Compound	Space group	Theory	Ionization potential (IP) [eV]
Ca<sub>6</sub>Sn<sub>2</sub>NF(111) surface	#225	DFT-r2SCAN	3.4
GeSiTe<sub>3</sub>(001) surface	#2	r2SCAN+rVV10	5.4